DFT results

When SnCaSe2 [P4/mmm] is calculated with DFT (LDA), the V/N is 25.1 A^3/atom. When Mo4W2TaTi2(001) surface [C2/m] (film thickness 20.1 Å) is calculated with r²SCAN+SOC, the near-Fermi-level density of states (DOS, window half-width ≈ 0.2 eV) is 0.802 states/eV per atom. When Ba2Se3(010) surface [P-1] (film thickness 9.8 Å) is calculated with optB88-vdW, the E_vac − E_VBM is 3.95 eV. We ran HSEsol on IrScY(001) surface [Pnma] (film thickness 17.1 Å) (remark: doubtful: it includes the strain energy of another functional's geometry) and found that its γ_surf is 1.25 J m-2. We ran MS-PBEl on Mg4Ag3In [P4/mmm] and found that its near-Fermi-level density of states (DOS, window half-width ≈ 0.4 eV) is 0.274 states/eV per atom. We ran DFT-PBEsol on NiZrSi [I4/mmm] and found that its formation energy per atom is -0.91 eV atom⁻¹. When PdGeS2Te [C2/m] is calculated with r²SCAN+rVV10, the ρ is 5.085 g/cm3, the mean nearest-neighbour distance is 2.329 Å, the cell parameter a is 14.74 Å, the cell length b is 3.573 Å, the unit-cell parameter c is 9.661 Å and the β (conventional cell) is 107.8 deg. When a hafnium dopant on a gallium site in corundum-type gallia (1 out of 16) is calculated with DFT-r2SCAN, the cell parameter a is 5.044 Å, the unit-cell parameter c is 13.60 Å, the ⟨d_NN⟩ (dopant site, 6-fold coordination) is 2.079 Å and the ΔV_atom/V_atom is 3.645 %. We ran DFT-r2SCAN on CoSiGe [F-43m] and found that its V/N is 13.5 A^3/atom. We ran r²SCAN+rVV10 on SnPb4Se5(100) surface [C2/m] (film thickness 6.2 Å) and found that its γ_surf is 0.59 J m-2. When a strontium dopant on a rubidium site (site 2 of 2) in ordered Cs0.2Rb0.8I [R-3m] (1 out of 12) is calculated with DFT-r2SCAN, the cell parameter a is 5.273 Å, the unit-cell parameter c is 65.03 Å, the ⟨d_NN⟩ (dopant site, 6-fold coordination) is 3.366 Å and the ΔV_atom/V_atom is -0.087 %. We ran SOGGA on a cadmium dopant on an indium site in Pb3InZr5 [P63/mcm] (1 out of 4) and found that its near-Fermi-level density of states (DOS, window half-width ≈ 0.4 eV) is 0.686 states/eV per atom.